## reaction Ru(hfac)2* → Ru(hfac)* + hfac* on Ru(0001), hfac: hexafluoroacetylacetonate
harmonic transition-state theory on optB88-vdW//rev-vdW-DF2 results
remark: the same calculation in rev-vdW-DF2 missed its lab check on barriers
log₁₀ of the forward rate constant k_f (s⁻¹) at 200 °C: 3.4
log₁₀ of the forward rate constant k_f (s⁻¹) at 300 °C: 5.3
log₁₀ of the forward rate constant k_f (s⁻¹) at 400 °C: 6.6
base-10 logarithm of the per-site reverse rate constant in s⁻¹ at 300 °C and unit coverages: 8.2

## amorphous indium-zinc oxide (1:1 In:Zn), O atom (bonded to 2 In and 2 Zn; 3.52 Å from the defect) at interstitial H (charge -1; as a hydroxyl; nearest metals Zn at 2.0 Å, In at 2.4 Å, In at 2.7 Å, In at 2.7 Å and In at 3.0 Å)
r2SCAN results
remark: such values missed their lab check; a learned potential made the glass; metals trap two of the electrons, and in HSE06 such forms are almost never as stable as charge +1
¹⁷O quadrupolar coupling constant C_Q: -1.91 MHz
electric field gradient asymmetry parameter: 0.80

## gas-phase dissociative electron attachment e⁻ + NbMe2 → NbMe⁻ + CH3
CCSD(T)//ωB97X-D3(BJ) results
remark: not checked against measurements; a ground state's spin is unsure
reaction threshold energy from thermochemistry at 0 K: 2.02 eV

## rupture of the Si–N linkage of SiF3–NHSiH3 (a molecular model of silicon nitride) on reaction with the F⁻ ion in water, 1 further explicit water, etchant at 1 mol/L, an alternative to the lowest path found, associative path
r2SCAN-D4/SMD//B3LYP-D4 results
remark: this method missed its lab check; with so few waters the separated reactants lie too high, so the etchant seems too reactive; ωB97M-V's Si-N barriers are far below those from measured etch rates
overall free-energy barrier ΔG‡ (25 °C, largest climb from the reactants or any earlier minimum): 81.1 kJ/mol

## gaseous ZnH(NEt2), name: (diethylamido)hydridozinc
binary-encounter-Bethe (BEB) theory on Hartree-Fock orbitals with an ωB97M-V threshold results
remark: not checked against measurements
total EI cross section (8 eV): 0.0896 Å²
total EI cross section (10 eV): 0.523 Å²
total EI cross section (12 eV): 0.994 Å²
total EI cross section (15 eV): 2.38 Å²
total EI cross section (20 eV): 5.69 Å²
total EI cross section (30 eV): 10.7 Å²

## AlH2F(ads) → AlH2(ads) + F(ads) on IrAl(110) with mixed Al/Ir termination
harmonic transition-state theory on rev-vdW-DF2 results
remark: this method missed its lab check on barriers; a bond is so stretched that an adsorbate may be little more than its pieces; the saddle has no imaginary mode on a rigid slab
log₁₀ of the forward rate constant k_f (s⁻¹) at 200 °C: -3.7
log₁₀ of the forward rate constant k_f (s⁻¹) at 300 °C: -0.9
log₁₀ of the forward rate constant k_f (s⁻¹) at 400 °C: 1.1
base-10 logarithm of the per-site reverse rate constant in s⁻¹ at 300 °C and unit coverages: 11.0

## a free-standing (-111) film of 2 cation layers cut from monoclinic (P21/c) ZrO2, in-plane lattice relaxed, with areas as cut, bare
one-shot HSE06 on r2SCAN+rVV10 orbitals and geometries results
remark: not checked against measurements
E_surf (mean of both faces): 0.94 J m-2
relative energy with the bulk monoclinic (P21/c) phase set to zero: 647.4 meV per cation

## reaction in which peracetic acid oxidizes the Si–Sn bond of the SiGeSn model cluster Si(OH)3–SnH3 in water, 3 additional explicit water molecules, 1 M etchant, single-step oxidation, alternative to the lowest pathway found
ωB97M-V/C-PCM//B3LYP-D4 results
remark: this method missed its lab check
overall free-energy barrier ΔG‡ (25 °C, largest climb from the reactants or any earlier minimum): 105.5 kJ/mol

## monoclinic HfO2 in P21/c, Mg on Hf's site next to interstitial H, charge 0, spin 1/2, about C1 symmetry, nucleus: O with 2 Hf at 2.06 to 2.10 Å and 1 O at 2.34 Å, with the most spin
r2SCAN on HSE06 geometries results
remark: this charge is never the stable one; in a test radical the isotropic part was over 25% off the all-electron value
isotropic part of the ¹⁷O hyperfine tensor: -81.4 MHz
anisotropic ¹⁷O hyperfine coupling constant b (A∥ = a + 2b): -99.1 MHz

## ZrO2 (polar orthorhombic Pca2₁) doped with Lu on 12.5% of the cation sublattice and charge-balanced by vacancies on 3.12% of O sites, cell and ions relaxed to zero stress, single Zr28Lu4O62 SQS cell, single-domain state, 1 along the long axis, 3 along P measured from the fluorite phase
HSE06 results
remark: not checked against measurements; the polar phase is strongly distorted
piezoelectric tensor element e31: -0.26 C/m²
piezoelectric tensor element e32: -1.13 C/m²
piezoelectric tensor element e15: -0.04 C/m²
piezoelectric tensor element e24: 0.92 C/m²

## amorphous In-Ga-Zn-O (In:Ga:Zn = 3:2:1), nearest metal to an H on metal at an O vacancy holding one H (charge +1)
r2SCAN results
remark: such values missed their lab check, which had only other elements; a learned potential made the glass; some sites include a lasting rearrangement of the glass
¹¹⁵In NMR quadrupolar coupling magnitude abs(C_Q), averaged over 5 In sites: 206 MHz
¹¹⁵In C_Q magnitude (min. of 5 In sites): 79 MHz
largest ¹¹⁵In NMR quadrupolar coupling magnitude C_Q among 5 sites where the atom in question is indium: 340 MHz
1σ scatter of absolute ¹¹⁵In C_Q values over 5 sites occupied by In: 105 MHz

## gas-phase dissociation SiF2(NHtBu) → SiF2 + NHtBu
r2SCAN-D4//ωB97X-D3(BJ) results
remark: not checked against measurements
bond dissociation energy at 0 K: 2.49 eV